We ran r2SCAN + T-matrix and Boltzmann transport on a substitutional As impurity at the N site (As_N) in AlN (charge state +1, 1 unpaired electron, free-carrier scattering neglected, defect concentration 1 × 10²⁰ cm⁻³) (remark: this method missed its lab check on dopants that give free carriers; the defect's scattering is probably a little low; leaves out scattering by the defect's spin or reorientation) and found that its average defect scattering rate of 2 THz phonons from the force-constant difference alone is 4.7 ns⁻¹, its average defect scattering rate of 3 THz phonons from the force-constant difference alone is 33 ns⁻¹, its average defect scattering rate of 4 THz phonons from the force-constant difference alone is 160 ns⁻¹, its average defect scattering rate of 6 THz phonons from the force-constant difference alone is 230 ns⁻¹, its average defect scattering rate of 8 THz phonons from the force-constant difference alone is 160 ns⁻¹ and its average defect scattering rate of 12 THz phonons from the force-constant difference alone is 160 ns⁻¹.
When SiH3OCH(CH2N(CH3)2)(CH3) adsorbed on Ni(111) is calculated with rev-vdW-DF2, the adsorption-induced change in zero-point energy is -0.08 eV, the Bader charge on the adsorbate (net) is 0.13 e, the ΔΦ upon adsorption (1 adsorbate per 0.85 nm²) is -0.47 eV and the upper end of the adsorbate's harmonic vibrational spectrum is 3049 cm^-1.
We ran DFT-r2SCAN on a substitutional B impurity at the N site (B_N) in β-Si3N4 (Wyckoff 2c, CN = 3 (Si), d_avg = 1.73 Å) (remark: the spin is unsure) and found that its unpaired electron number in the q = +2 state is 2, its unpaired electron number in the q = +1 state is 1, its unpaired electron number in the q = 0 state is 0.0, its unpaired electron number in the q = -1 state is 1, its unpaired electron number in the q = -2 state is 0.0 and its B site-projected magnetic moment inside the PAW augmentation sphere, defect charge +2 is 0.49 Bohr magnetons.
We ran ωB97X-D3(BJ) on the pre-reaction complex of the gas-phase protolysis SiH2Cl2 + N2H4 → SiH2ClNHNH2 + HCl (spin multiplicity 1) and found that its separation of the hydrogen and chlorine atoms between which the reaction forms a bond is 2.63 Å and its bond order (Mayer) of the H–Cl bond formed on going from reactants to products is 0.04.
We ran r2SCAN ΔSCF on r2SCAN+rVV10 geometries on an O atom (bonded to C and Hf, and to Si of the surface; O-C 1.43 Å, O-Hf 2.09 Å, O-surface Si 1.85 Å) of intact adsorbed Hf(OMe)4 on amorphous SiO2 after drying, with 1.4 free OH/nm² and exposed, strained Si centers (adsorption density 0.69 nm⁻²) (remark: its lab check passed, but had no case like this; one small patch, and a learned potential made the glass; the surface is metastable, as it has a lower form; at best metastable, as a reacted form is lower) and found that its O 1s XPS peak position on a binding-energy scale zeroed at the adsorbate-free surface's vacuum level and calibrated with one measured line is 538.86 eV, its ΔBE(O 1s) vs. the substrate peak is 0.70 eV, its initial-state term of ΔE_B(O 1s) relative to the substrate line is 1.05 eV and its ΔBE_final(O 1s) vs. substrate peak is -0.35 eV.
When a surface Ru atom (bonded to H, 6 Al and 4 Ru, and to C of the adsorbate; level with the adsorbate-free surface's top heavy atom) beside reacted Sn(NMe2)4 (split into C6H18N3Sn (on Al and Ru) and C2H6N (on Al and Ru)) on bare RuAl (110) substrate (adsorption density 1.00 nm⁻²) is calculated with PBEsol ΔSCF on r2SCAN+rVV10 geometries (remark: its lab check passed, but had no case like this; other products may be lower), the ΔBE(Ru 3d5/2) vs. the substrate peak is -0.07 eV.
We ran r2SCAN+rVV10 on rescaled PBEsol geometries on the A-B-A-B sequence of close-packed steps on the (0001)-oriented surface of Co [P6_3/mmc] (average of the two alternating single-layer steps on the unreconstructed stepped (01-18) surface with 8.5 Å wide terraces) (remark: this method missed its lab check) and found that its step formation energy E_step per unit cell along the step is 470 meV and its step energy per unit length is 190.5 meV/Å.
We ran DFT-PBEsol on the band of the O-H stretch of weakly hydrogen-bonded OH bonded to two Al (the lower in wavenumber of 2 such; one mode per cell) at the reacting site after the step O-H* + SiMe2(NMe2)2 → O-SiMe2(NMe2)* + HNMe2 on hydroxylated α-Al2O3(0001), with 15.3 bridging OH per nm² (1.4 nm² cell) (remark: not checked against measurements; the product may have lower forms) and found that its IR band intensity per simulation cell (electric field along the surface normal) is 29 km/mol.
We ran DFT-r2SCAN on an O atom (bonded to 3 Ga; 3.23 Å from the defect) at interstitial H (charge +1; as a hydroxyl; nearest metals Ga at 2.4 Å, Ga at 2.5 Å, Ga at 2.7 Å, Ga at 3.1 Å and Ga at 3.3 Å) in Ga2O3 in the amorphous phase (remark: such values missed their lab check; a learned potential made the glass; includes a lasting rearrangement of the glass) and found that its C_Q(¹⁷O) is 5.82 MHz and its EFG asymmetry parameter η is 0.20.
We ran ωB97M-V//ωB97X-D3(BJ) on the gas-phase dissociative electron attachment e⁻ + LaCl → La⁻ + Cl (remark: not checked against measurements; a ground state's spin is unsure; spin-contaminated; an atom's spin-orbit lowering may be too small) and found that its thermochemical threshold E_th(0 K) is 4.89 eV.
When a short-circuited W(110)/ZrO2(001)/W(110) capacitor with a monoclinic (P21/c) film (8 cation planes thick, clamped to the polar phase's lattice, twofold axis a along the polar phase's long axis, bcc W strained to fit the film, abrupt single-domain model) is calculated with r2SCAN+rVV10 (remark: the same calculation in HSE06 missed its lab check), the interfacial E_C − E_F (top and bottom average) is 0.89 eV and the average p-type Schottky barrier height of the two interfaces is 3.29 eV.
When Si-doped rutile TiO2 (1 Si replacing Ti in 8 formula units) (single-domain pseudomorphic (101) film on SnO2, P1 symmetry, referred to the ideal rutile axes, at constant strain and 0 K) is calculated with DFT-PBEsol (remark: the same calculation in r2SCAN+rVV10 missed its lab check; the cell is polar, so this may be a frozen ferroelectric's response; undoped rutile TiO2 comes out much too soft), the average static dielectric constant is 67.7, the out-of-plane static dielectric constant is 51.6, the static ε_r (E ∥ a) is 62.4, the static permittivity ε_b is 65.1 and the static dielectric constant along c is 75.7.